Calculated properties

Crystal; Space group; Case; Method; Lowest ω_opt(Γ) (< 0 if imaginary) [cm⁻¹]
Ru2LaSiAs; I4mm, tetragonal; -; PET-MAD-S 1.6 (machine-learned potential); 96.41
Ag2BC2; I4/mmm, tetragonal; in the Mg2BC2 lattice; HSE12; -31.26